Computed values

Co₄Ni₃ [Immm, No. 71]; r²SCAN; N(E) within ~0.2 eV of EF 0.795 states/eV per atom; spin polarisation near the Fermi level -66.54 %; largest local spin magnetic moment μ_spin 1.987 Bohr magnetons
CoGa₂ [Cmcm, No. 63], (001) surface plane, t_film = 6.9 Å; r²SCAN; N(E) within ~0.2 eV of EF 0.647 states/eV per atom